First-principles data

- Au2InAlTe4 (space group I-4): r²SCAN+rVV10 shear modulus 18 GPa, Young's modulus 48 GPa
- BaGeSi (space group I41md): DFT (r2SCAN) volume 27.0 Å³/atom